First-principles data

LAK run on orthorhombic lanthanum ditelluride in Pma2, r2SCAN structure, axes b < a < c (remark: without dispersion, so weakly bound layers or chains may lie too far apart; its Fermi surface is small, so slight doping could change this greatly) finished: (ρ₀λ)_a, constant mean free path = 363 ×10⁻¹⁶ Ω m², (ρ₀λ)_b, constant mean free path = 645 ×10⁻¹⁶ Ω m², product of bulk resistivity and electron mean free path for current along c, with constant mean free path = 2940 ×10⁻¹⁶ Ω m², resistivity-mean free path product ρλ in the constant-λ approximation (from the orientationally averaged conductivity) = 645 ×10⁻¹⁶ Ω m²
LAK run on orthorhombic YIrGe2 in Immm, r2SCAN structure, axes a < b < c finished: (ρ₀λ)_a, constant mean free path = 13.4 ×10⁻¹⁶ Ω m², (ρ₀λ)_b, constant mean free path = 51.1 ×10⁻¹⁶ Ω m², product of bulk resistivity and electron mean free path for current along c, with constant mean free path = 45.0 ×10⁻¹⁶ Ω m², resistivity-mean free path product ρλ in the constant-λ approximation (from the orientationally averaged conductivity) = 25.8 ×10⁻¹⁶ Ω m²
r2SCAN with spin–orbit coupling run on cubic Li2CdGe in Fm-3m, r2SCAN structure (remark: the lattice has imaginary phonons at 295 K in one or more functionals) finished: ρ₀λ figure of merit in the constant-mean-free-path approximation = 12.3 ×10⁻¹⁶ Ω m²
r2SCAN run on cubic MgNi2Sn in Fm-3m, r2SCAN structure finished: ρ₀λ figure of merit in the constant-mean-free-path approximation = 8.21 ×10⁻¹⁶ Ω m²
LAK run on PdBe12 in I4/mmm, r2SCAN structure finished: (ρ₀λ)_a, constant mean free path = 24.9 ×10⁻¹⁶ Ω m², product of bulk resistivity and electron mean free path for current along c, with constant mean free path = 16.2 ×10⁻¹⁶ Ω m², resistivity-mean free path product ρλ in the constant-λ approximation (from the orientationally averaged conductivity) = 21.1 ×10⁻¹⁶ Ω m²
HSE06 run on Hf2Co in Fd-3m, r2SCAN structure finished: ρ₀λ figure of merit in the constant-mean-free-path approximation = 22.3 ×10⁻¹⁶ Ω m²
PBEsol run on rock-salt tin monophosphide, r2SCAN structure finished: ρ₀λ figure of merit in the constant-mean-free-path approximation = 9.02 ×10⁻¹⁶ Ω m²
r2SCAN run on tetragonal Ba5Pb3 in I4/mcm, r2SCAN structure (remark: the structure isn't fully relaxed; its Fermi surface is small, so slight doping could change this greatly) finished: (ρ₀λ)_a, constant mean free path = 132 ×10⁻¹⁶ Ω m², product of bulk resistivity and electron mean free path for current along c, with constant mean free path = 297 ×10⁻¹⁶ Ω m², resistivity-mean free path product ρλ in the constant-λ approximation (from the orientationally averaged conductivity) = 162 ×10⁻¹⁶ Ω m²
PBEsol run on cubic Laves phase CuBe2 (remark: not checked against measurements) finished: ρ₀λ figure of merit in the constant-mean-free-path approximation = 13.3 ×10⁻¹⁶ Ω m²
HSE06 run on hexagonal Sc5Sn3 in P63/mcm, r2SCAN structure finished: (ρ₀λ)_a, constant mean free path = 40.1 ×10⁻¹⁶ Ω m², product of bulk resistivity and electron mean free path for current along c, with constant mean free path = 31.7 ×10⁻¹⁶ Ω m², resistivity-mean free path product ρλ in the constant-λ approximation (from the orientationally averaged conductivity) = 36.8 ×10⁻¹⁶ Ω m²
LAK run on rhombohedral Zr3O in R-3c, r2SCAN structure finished: (ρ₀λ)_a, constant mean free path = 55.2 ×10⁻¹⁶ Ω m², product of bulk resistivity and electron mean free path for current along c, with constant mean free path = 21.6 ×10⁻¹⁶ Ω m², resistivity-mean free path product ρλ in the constant-λ approximation (from the orientationally averaged conductivity) = 36.4 ×10⁻¹⁶ Ω m²
LAK run on orthorhombic LaAg2 in Imma, r2SCAN structure, axes a < b < c finished: (ρ₀λ)_a, constant mean free path = 13.5 ×10⁻¹⁶ Ω m², (ρ₀λ)_b, constant mean free path = 16.9 ×10⁻¹⁶ Ω m², product of bulk resistivity and electron mean free path for current along c, with constant mean free path = 15.5 ×10⁻¹⁶ Ω m², resistivity-mean free path product ρλ in the constant-λ approximation (from the orientationally averaged conductivity) = 15.2 ×10⁻¹⁶ Ω m²
PBEsol run on spinel CuIr2S4, r2SCAN structure finished: ρ₀λ figure of merit in the constant-mean-free-path approximation = 24.5 ×10⁻¹⁶ Ω m²
PBEsol run on orthorhombic Nb3B4 in Immm, r2SCAN structure, axes a < b < c finished: (ρ₀λ)_a, constant mean free path = 8.68 ×10⁻¹⁶ Ω m², (ρ₀λ)_b, constant mean free path = 10.7 ×10⁻¹⁶ Ω m², product of bulk resistivity and electron mean free path for current along c, with constant mean free path = 12.3 ×10⁻¹⁶ Ω m², resistivity-mean free path product ρλ in the constant-λ approximation (from the orientationally averaged conductivity) = 10.3 ×10⁻¹⁶ Ω m²
PBEsol run on MoCo2B4 in Immm, r2SCAN structure, axes a < b < c finished: (ρ₀λ)_a, constant mean free path = 13.7 ×10⁻¹⁶ Ω m², (ρ₀λ)_b, constant mean free path = 11.6 ×10⁻¹⁶ Ω m², product of bulk resistivity and electron mean free path for current along c, with constant mean free path = 21.6 ×10⁻¹⁶ Ω m², resistivity-mean free path product ρλ in the constant-λ approximation (from the orientationally averaged conductivity) = 14.6 ×10⁻¹⁶ Ω m²
r2SCAN run on CaIr3Si7 in R-3c, r2SCAN structure finished: (ρ₀λ)_a, constant mean free path = 26.7 ×10⁻¹⁶ Ω m², product of bulk resistivity and electron mean free path for current along c, with constant mean free path = 49.0 ×10⁻¹⁶ Ω m², resistivity-mean free path product ρλ in the constant-λ approximation (from the orientationally averaged conductivity) = 31.5 ×10⁻¹⁶ Ω m²